Calculated properties

## Cu2In2Te3S (space group C2), +2.4% axial strain in the [001] direction
GW (G0W0 from HSE06) results
theoretical electronic band gap: 0.94 eV

## MnAu2Sn (space group Fm-3m), +1.5% axial strain in the [111] direction
MACE-MPA-0 (machine-learned potential) results
average volume per atom: 18.9 Å^3/atom